Simulation summary

- 6H-zinc sulfide, initialized in the P63mc phase: r2SCAN+D4 relative energy vs. the R3m polymorph -0.29 meV per atom
- SnSi3C2Ge2 (Amm2): PBE average volume per atom 16.9 A^3/atom
- SrCaZrCrO$_6$ (Pmmm): PBEsol ρ 4.964 g/cc, average nearest-neighbor distance 2.089 Å, a-axis length 3.991 Å, unit-cell parameter b 5.540 Å, lattice parameter c 5.551 Å, average of the 6 shortest interatomic distances from the Cr site 1.914 Å
- Al$_4$Se$_3$S (P3m1): LDA heat of formation -0.74 eV/atom
- ScTaO$_4$ (scandium tantalate) (Cmmm): PBE heat of formation -3.16 eV/atom
- CoMgAl$_4$O$_8$ (F-43m): PBEsol net magnetic moment μ 0.21 μB/atom
- AlGa$_2$N$_3$ (Imm2): PBEsol ρ 5.211 g/cc, average nearest-neighbor distance 1.909 Å, a-axis length 3.154 Å, unit-cell parameter b 9.459 Å, lattice parameter c 4.453 Å, average of the 4 shortest interatomic distances from the Al site 1.893 Å
- K4CdNi3F12 (R-3m): r2SCAN net magnetic moment μ 0.30 μB/atom
- Mn3Ge (Pm-3m), on the lattice of Ni3Ge: PBEsol average nearest-neighbor distance 2.493 Å, average of the 12 shortest interatomic distances from the Mn site 2.493 Å
- zinc-blende MgSe (F-43m): PBEsol modulus of rigidity (Hill average) 15.08 GPa, Young's modulus (Voigt–Reuss–Hill average) 40.94 GPa, elastic tensor component C$_{11}$ 59.11 GPa, elastic tensor component C$_{12}$ 42.43 GPa, elastic tensor component C$_{44}$ 22.40 GPa
- c-boron nitride: LDA hole effective mass m$_h$* harmonically averaged over directions 0.527 m0
- MoNbN (P3m1): MACE-MPA-0 (machine-learned potential) bulk elastic modulus 256 GPa
- TaV3Si3Ge (Pmm2): PBE (remark: doubtful: it includes the strain energy of another functional's geometry) heat of formation -0.22 eV/atom
- SrCaHf2O6 (Imm2): SevenNet-l3i5+D3(BJ) (machine-learned potential) bulk elastic modulus 164 GPa
- GeO (germanium monoxide), nanosheet: PBEsol average nearest-neighbor distance 1.943 Å, z$_{max}$ − z$_{min}$ of the atomic positions 2.274 Å, a-axis length 2.949 Å, average of the 3 shortest interatomic distances from the O site 1.945 Å
- Hf$_2$Pt$_2$SSe$_7$ (P3m1), under biaxial strain of +1.5% in the (0001) plane, other dimensions fixed: PBE+D3(BJ) average nearest-neighbor distance 2.582 Å, shortest bond length from Se to its first coordination sphere 2.522 Å, maximum first-shell bond length around selenium 2.694 Å